[r2SCAN ΔSCF on r2SCAN+rVV10 geometries] clean C54-TiSi2(001), surface Ti atom (bonded to 5 Si, and to Cl of the adsorbate; 0.1 Å above the adsorbate-free surface's top heavy atom) beside reacted HCl (split into Cl (on Ti) and H (on Si and Ti)), adsorbed at an areal density of 0.64/nm² (remark: its lab check passed, but had no case like this; the thin slab distorts; the surface is metastable, as it has a lower form; includes a rearrangement of the slab; other products may be lower): ΔBE(Ti 2p3/2) vs. the substrate peak = 0.86 eV, ΔBE_initial(Ti 2p3/2) vs. substrate peak = 1.23 eV, Ti 2p3/2 final-state shift vs. the substrate line = -0.37 eV
[r2SCAN ΔSCF on r2SCAN+rVV10 geometries] bare TiN (100) substrate, surface Ti atom (bonded to 5 N, and to Cl of the adsorbate; 0.1 Å below the adsorbate-free surface's top heavy atom; one of 3 alike) beside reacted SiHCl3 (split into Cl2HSi (on Ti) and Cl (on Ti)), adsorbed at an areal density of 0.86/nm² (remark: its lab check passed, but had no case like this; other products may be lower): ΔBE(Ti 2p3/2) vs. the substrate peak = 0.24 eV, ΔBE_initial(Ti 2p3/2) vs. substrate peak = 0.36 eV, Ti 2p3/2 final-state shift vs. the substrate line = -0.12 eV